Computed values

[DFT (r2SCAN)] GaAl3As4 (Cm), +3% shear strain between [001] and [010]: hole mass (harmonic mean over directions) = 0.274 m_e, energy relative to the unstrained cell = 2.916 meV/atom, shear stress = 1.360 GPa
[DFT-PBEsol] ScSbS3, sheet: hole mass (harmonic mean over directions) = 0.458 m_e